Simulation summary

rhombohedral B4PAsSb2 (R3m), [11-20] axis strained by +1%, remaining dimensions unchanged by hybrid DFT (HSE06) => lowest optical phonon frequency at Γ (imaginary shown as negative) 83.98 cm^-1
RbNbS2 (P-6m2) by HSE03 => calculated lowest direct bandgap 1.409 eV
rhombohedral Ba2Mg3Al (R-3m) by DFT (r2SCAN) => lowest optical phonon frequency at Γ (imaginary shown as negative) 82.36 cm^-1
monoclinic CH4 (C2/c) by r²SCAN+D3(BJ) => lowest optical phonon frequency at Γ (imaginary shown as negative) 50.61 cm^-1
cubic Cu7Sn (Fm-3m) by hybrid DFT (HSE06) => Poisson's ratio from the Hill-averaged bulk and shear moduli 0.330, longitudinal wave speed c_L in a polycrystal 4.501 km/s, polycrystalline transverse sound velocity 2.269 km/s, Debye temperature derived from elastic moduli 320.0 K
monoclinic MoW3O12 (Pm), biaxially strained by -0.8% in the (001) plane by DFT (r2SCAN) => strain energy per atom 1.659 meV atom⁻¹, average in-plane stress (tensile positive) -2.379 GPa
orthorhombic VClBr3 (Pmn21), external pressure of 2 GPa by rVV10 => average volume per atom 27.8 Å³/atom
NaBaScWO6 (F-43m) by vdW-DF2 => bulk elastic modulus 140 GPa
tetragonal TiTaWAg (P4mm) by DFT (PBEsol) => bulk elastic modulus 178 GPa
rhombohedral KGeH3 (R3m) by PET-OMAD-S (machine-learned potential) => elastic stiffness coefficient c11 11.26 GPa, elastic stiffness coefficient c12 11.06 GPa, elastic stiffness coefficient c13 7.55 GPa, elastic stiffness coefficient c33 36.86 GPa, elastic stiffness coefficient c44 4.00 GPa
Heusler TiCu2Al, uniaxial [110] strain of +1.5% by AM05 => near-Fermi-level density of states (DOS, window half-width ≈ 0.2 eV) 0.428 states/eV per atom, mean Fermi velocity ⟨v_F⟩ 4.888 10⁵ m/s, strain energy per atom 1.439 meV atom⁻¹, tension-positive uniaxial stress 2.564 GPa
wurtzite BeTe, external pressure of 1 GPa by GFN1-xTB (tight binding) => lowest optical phonon frequency at Γ (imaginary shown as negative) 87.22 cm^-1